Simulation summary

With HISS, we obtain for the (100) surface of SrS3 in Aea2 (16.9 Å film) a calculated smallest direct gap of 2.663 eV.
Calculations on Ga3Al2P5 in Imm2 with DFT-LDA yield a calculated smallest direct gap of 1.623 eV.